Computed values

TaSrTeO$_{6}$ (space group P-31c); r²SCAN; E$_{f}$: -2.3 eV per atom
Ca2Ag3Au (space group Cm); r²SCAN; E$_{f}$: -0.4 eV per atom
PtRh$_{2}$Sb (space group Immm); r²SCAN; E$_{f}$: -0.2 eV per atom
Nb$_{3}$N (space group Pnma); r²SCAN; E$_{f}$: -0.7 eV per atom
Ni4Ta2O9 (space group P-3c1); r2SCAN+U; E$_{f}$: -2.2 eV per atom
BaPtSnSi2 (space group I4mm); r²SCAN; E$_{f}$: -0.6 eV per atom
ZnPdRhSc (space group F-43m); r²SCAN; E$_{f}$: -0.8 eV per atom
In$_{2}$RhY$_{6}$ (space group P-62m); r²SCAN; E$_{f}$: -0.6 eV per atom